Computed values

| Formula | Method | Remark | Result |
|---|---|---|---|
| gas-phase DI process e⁻ + Si(CF3)F2 → 2e⁻ + SiF2⁺ + CF3 | CCSD(T)//ωB97X-D3(BJ) | not checked against measurements | thermochemical threshold E_th(0 K) 12.16 eV |
| gas-phase reaction Rh(allyl)(CO)3 → Rh(CO)3 + allyl | PBE0-D3(BJ) | not checked against measurements | BDE at 298 K 218.2 kJ mol⁻¹; reaction entropy ΔS_r (298 K, 1 bar) 194 J/(mol K) |